First-principles data

At the r2SCAN-D4//ωB97X-D3(BJ) level, the gas-phase reaction Ru(C2H5)Cp(CO)2 + Si(OH)(NH2)3 → Ru(OSi(NH2)3)Cp(CO)2 + C2H6 (second reactant: a molecular model of a silanol on nitride; surface modeled: silicon nitride) (remark: not checked against measurements) shows a ΔH‡(298 K) relative to separated reactants on the singlet surface of 172.9 kJ/mol.
According to CCSD(T)//PBE0-D3(BJ), the gas-phase reaction SeH(iPr) → SeH2 + propene (remark: not checked against measurements) has a single-step enthalpy barrier at 298 K of 238.8 kJ/mol.
At the CCSD(T)//ωB97X-D3(BJ) level, the gas-phase oxidative addition Rh(C2H4)Cp + CH4 → RhH(C2H4)(CH3)Cp (remark: the same calculation in ωB97M-V missed its lab check on activation energies; its basis overbinds saddles with such heavy atoms, so the barrier is probably too low) shows a ΔH‡(298 K) relative to separated reactants on the singlet surface of -12.9 kJ/mol.
At the ωB97M(2)//PBE0-D3(BJ) level, the gas-phase reaction RuCpEt(CO)2 + H2 → RuCpH(CO)2 + C2H6 (remark: not checked against measurements; oxidative addition wasn't searched) shows a HTS − ΣH(separated reactants) at 298 K, one step of 210.6 kJ/mol.
At the ωB97M-V//ωB97X-D3(BJ) level, the gas-phase reaction between SiCl(CH3)3 and atomic H yielding SiCl(CH2)(CH3)2 and H2 by abstraction (remark: this method missed its lab check on activation energies) shows an enthalpy of the doublet transition state relative to the separated reactants at 298 K of 38.5 kJ/mol.
According to r2SCAN-D4//ωB97X-D3(BJ), the gas-phase reaction Hf(CH3)2Cp2 + cyclo[OSiH2OSiH2OSiH2] → Hf(OSiH2OSiH2OSiH2(cyclo[CHCHCHCHCH]))(CH3)2Cp (second reactant: a molecular model of a siloxane ring of three Si; surface modeled: silica) (remark: not checked against measurements; another of the model's groups binds in the highest saddle, which may lie too low) has a ΔH‡(298 K) relative to separated reactants on the singlet surface of 150.4 kJ/mol.
According to ωB97M(2)//PBE0-D3(BJ), the gas-phase reaction W(NMe2)5 → WH(NMe2)4 + MeN=CH2 (remark: not checked against measurements; the saddle lies below the separated products) has a single-step enthalpy barrier at 298 K of 127.2 kJ/mol.
At the ωB97M-V//PBE0-D3(BJ) level, the gas-phase reaction GaH2(NiPr2) → GaH + HNiPr2 (remark: not checked against measurements) shows a single-step enthalpy barrier at 298 K of 246.8 kJ/mol, a ΔG^‡ for one step at 298 K, 1 bar of 245 kJ/mol, a ΔG^‡ for one step at 500 K, 1 bar of 245 kJ/mol and a ΔG^‡ for one step at 700 K, 1 bar of 245 kJ/mol.
According to rev-vdW-DF2//PBE0-D3(BJ), the gas-phase reaction CH2CHOH → CH2CO + H2 (remark: the same calculation in ωB97M-V missed its lab check on main-group barriers) has a single-step activation enthalpy at 298 K of 312.3 kJ/mol.
At the CCSD(T)//PBE0-D3(BJ) level, the gas-phase reaction In(dmap) + H2O → In(OH) + Hdmap (dmap: 1-dimethylamino-2-propoxo) (remark: not checked against measurements; the saddle lies below the separated products; the reactants first form a complex; the barrier from the reactants' complex may be much higher) shows a HTS − ΣH(separated reactants) at 298 K, one step of -35.3 kJ/mol.
According to r2SCAN-D4//ωB97X-D3(BJ), the gas-phase reaction Al(CH3)3 + HOSiH2OSiH2OH → Al(OSiH2OSiH2OH)(CH3)2 + CH4 (second reactant: a molecular model of a pair of neighbouring silanols; surface modeled: silica) (remark: not checked against measurements; a proton relay through the neighboring OH wasn't searched, and can be far lower) has a ΔH‡(298 K) relative to separated reactants on the singlet surface of -43.2 kJ/mol.
According to CCSD(T)//ωB97X-D3(BJ), the gas-phase reaction between NbCl5 and atomic H yielding NbCl4 and HCl by abstraction (remark: the same calculation in ωB97M-V missed its lab check on activation energies; its basis overbinds saddles with such heavy atoms, so the barrier is probably too low) has an enthalpy of the doublet transition state relative to the separated reactants at 298 K of 14.1 kJ/mol.
At the PBE0-D3(BJ) level, the gas-phase reaction MoEt6 + NH3 → MoEt5(NH2) + C2H6 (remark: not checked against measurements; the barrier from the reactants' complex may be much higher) shows a HTS − ΣH(separated reactants) at 298 K, one step of 88.5 kJ/mol and a ΔS_act at 298 K, 1 bar (one step, reactants at infinite separation) of -155 J/(mol K).
At the PW6B95-D3(BJ)//ωB97X-D3(BJ) level, the protolytic elimination of HI from TaI5 + HCl to form TaClI4 in the gas phase (remark: the same calculation in ωB97M-V missed its lab check on activation energies) shows a ΔH‡(298 K) relative to separated reactants on the singlet surface of 9.5 kJ/mol.
At the PW6B95-D3(BJ)//ωB97X-D3(BJ) level, the gas-phase oxidative addition Rh(MeCp) + H2O → RhH(MeCp)(OH) (remark: the same calculation in ωB97M-V missed its lab check on activation energies) shows a ΔH‡(298 K) relative to separated reactants on the singlet surface of 26.1 kJ/mol.
According to r2SCAN-D4//PBE0-D3(BJ), the gas-phase reaction Si3H8 + HF → SiH2(SiH3)F + SiH4 (remark: not checked against measurements; the barrier from the reactants' complex may be much higher) has a HTS − ΣH(separated reactants) at 298 K, one step of 127.5 kJ/mol.
At the PBE0-D3(BJ) level, the gas-phase reaction HfCl4 + NH3 → HfCl3(NH2) + HCl (remark: not checked against measurements; the saddle lies below the separated products; the barrier from the reactants' complex may be much higher) shows a HTS − ΣH(separated reactants) at 298 K, one step of 64.3 kJ/mol and a ΔS_act at 298 K, 1 bar (one step, reactants at infinite separation) of -131 J/(mol K).
According to r2SCAN-D4//PBE0-D3(BJ), the gas-phase reaction TiCl3(OMe) → TiHCl3 + HCHO (remark: not checked against measurements; the saddle lies below the separated products) has a single-step enthalpy barrier at 298 K of 271.2 kJ/mol.
According to r2SCAN-D4//ωB97X-D3(BJ), the gas-phase formation of WHCl5 and SiHCl3 from WCl6 and SiH2Cl2 via ligand exchange (remark: not checked against measurements) has a ΔH‡(298 K) relative to separated reactants on the singlet surface of 103.9 kJ/mol.
At the r2SCAN-D4//ωB97X-D3(BJ) level, the gas-phase formation of GeHCl3 and SiH3SiH2Cl from GeCl4 and Si2H6 via ligand exchange (remark: not checked against measurements) shows a ΔH‡(298 K) relative to separated reactants on the singlet surface of 158.4 kJ/mol.
At the RPBE//PBE0-D3(BJ) level, the gas-phase reaction Al(CH3CH(CH2)CH3)Br2 → AlHBr2 + CH3C(CH2)CH3 (remark: the same calculation in ωB97M-V missed its lab check on main-group barriers) shows a single-step activation enthalpy at 298 K of 106.6 kJ/mol.
According to r2SCAN-D4//ωB97X-D3(BJ), the gas-phase reaction Hf(CH3O)3Cp + Si(OH)2(OSiH3)2 → Hf(OSi(OH)(OSiH3)2)(CH3O)2Cp + CH3OH (second reactant: a molecular model of a geminal silanol; surface modeled: silica) (remark: not checked against measurements; the saddle lies below the separated products) has a ΔH‡(298 K) relative to separated reactants on the singlet surface of -52.1 kJ/mol.
At the ωB97M(2)//PBE0-D3(BJ) level, the gas-phase reaction SiHMe3 + HF → SiMe3F + H2 (remark: not checked against measurements; the barrier from the reactants' complex may be much higher) shows a HTS − ΣH(separated reactants) at 298 K, one step of 119.6 kJ/mol.
At the CCSD(T)//PBE0-D3(BJ) level, the gas-phase reaction CoCp(chd) + H2 → CoH(chd) + CpH (chd: 1,3-cyclohexadiene) (remark: not checked against measurements; the saddle lies below the separated products; a large T1 diagnostic; the products need a change of spin; oxidative addition wasn't searched) shows a HTS − ΣH(separated reactants) at 298 K, one step of 206.4 kJ/mol.